Simulation summary

amorphous InGaZnO4 cooled from the melt at 270 K/ps, O atom (bonded to 1 In and 3 Zn; 2.79 Å from the defect) at an O vacancy holding one H (charge -1; as H on metal; the missing O was bonded to 2 In, 1 Ga and 1 Zn; nearest metals Ga at 1.8 Å, Zn at 1.9 Å, In at 2.3 Å, In at 3.5 Å and In at 3.6 Å) by r2SCAN (remark: such values missed their lab check; a learned potential made the glass; metals trap two of the electrons, and in HSE06 such forms are almost never as stable as charge +1; includes a lasting rearrangement of the glass; the sign means little, as η is near 1) -> electric quadrupole coupling constant C_Q of the O-17 nucleus 2.67 MHz, asymmetry parameter of the nuclear quadrupole interaction 0.96